DFT results

r2SCAN-D4/SMD//B3LYP-D4 with 12 explicit outer waters predicts that the aqueous equilibrium [In(H2O)6]³⁺ + C2H3N ⇌ [In(C2H3N)(H2O)5]³⁺ + H2O (ligand, in any protonation state: acetonitrile) (remark: the same calculation in ωB97M-V/SMD missed its lab check; the method's mean absolute error on like measurements is 1.9 log units) has a decadic logarithm of the complexation constant at 25 °C of -0.5.

ωB97M-V/SMD//B3LYP-D4 with no outer waters gives the aqueous equilibrium [Sr(H2O)9]²⁺ + C2H4O7P2⁴⁻ ⇌ [Sr(C2H4O7P2)(H2O)5]²⁻ + 4 H2O (ligand, in any protonation state: 1-hydroxyethane-1,1-diphosphonate) (remark: this method missed its lab check; the method's mean absolute error on like measurements is 8.1 log units) a decadic logarithm of the complexation constant at 25 °C of 18.6 and a ΔrG⦵(25 °C) of -106.4 kJ/mol.

r2SCAN-D4/SMD//B3LYP-D4 with no outer waters gives [Ga(H2O)6]³⁺(aq) + N2H4(aq) ⇌ [Ga(N2H5)(OH)(H2O)4]³⁺(aq) + H2O (ligand, in any protonation state: hydrazine) (remark: the same calculation in ωB97M-V/SMD missed its lab check; the method's mean absolute error on like measurements is 8.8 log units) a decadic logarithm of the complexation constant at 25 °C of 8.3.

ωB97M-V/SMD//B3LYP-D4 with 12 explicit outer waters plus a DLPNO-CCSD(T) correction found without them predicts that the formation of [HfF3(H2O)5]⁺ from [HfF2(H2O)6]²⁺ and F⁻ in water with loss of H2O (remark: the same calculation in ωB97M-V/SMD missed its lab check; the method's mean absolute error on like measurements is 2.3 log units) has a decadic logarithm of the complexation constant at 25 °C of 9.9.

ωB97M-V/SMD//B3LYP-D4 with no outer waters gives the aqueous equilibrium [Ni(H2O)6]²⁺ + P2O7⁴⁻ ⇌ [Ni(P2O7)(H2O)4]²⁻ + 2 H2O (ligand, in any protonation state: pyrophosphate) (remark: this method missed its lab check; the method's mean absolute error on like measurements is 8.1 log units) a decadic logarithm of the complexation constant at 25 °C of 28.6 and a ΔrG⦵(25 °C) of -163.0 kJ/mol.

PBE0-D3(BJ)/SMD//B3LYP-D4 with no outer waters gives the binding of the NCS⁻ anion to [Ni(H2O)6]²⁺ yielding [Ni(NCS)(H2O)5]⁺ + H2O in water (ligand, in any protonation state: thiocyanate) (remark: the same calculation in ωB97M-V/SMD missed its lab check; the method's mean absolute error on like measurements is 8.8 log units) a decadic logarithm of the complexation constant at 25 °C of 7.9.

r2SCAN-D4/SMD//B3LYP-D4 with no outer waters gives the aqueous equilibrium [Ce(H2O)9]⁴⁺ + HO2⁻ ⇌ [Ce(HO2)(H2O)7]³⁺ + 2 H2O (ligand, in any protonation state: peroxide) (remark: the same calculation in ωB97M-V/SMD missed its lab check; the method's mean absolute error on like measurements is 8.8 log units) a decadic logarithm of the complexation constant at 25 °C of 33.3.

ωB97M-V/C-PCM//B3LYP-D4 with no outer waters predicts that the aqueous equilibrium [Au(SO3)(H2O)]⁻ + SO3²⁻ ⇌ [Au(SO3)2]³⁻ + H2O (ligand, in any protonation state: sulfite) (remark: the same calculation in ωB97M-V/SMD missed its lab check) has a decadic logarithm of the complexation constant at 25 °C of 17.4.